Simulation summary

Formula	Symmetry	System	Theory	Normalized kinetic energy distribution (KED) weight in the mode for a neighboring O atom 1.62 Å away from the defect's Si	Mode kinetic energy fraction on the defect Si
beta-Ga2O3	C2/m	Si on Ga's site next to Zn on Ga's site, charge +1, at a 4-fold site of Ga, C1 symmetry, local vibrational mode: the highest of 4, mainly a stretch of O-Si	DFT (r2SCAN)	0.56	0.39